Simulation summary

PBEsol run on CdSnPSb in R3m, substitutional sulfur impurity at the phosphorus site (SP), on 1 of 7 sublattice sites finished: calculated HOMO-LUMO energy gap ΔE_HL = 0.000 eV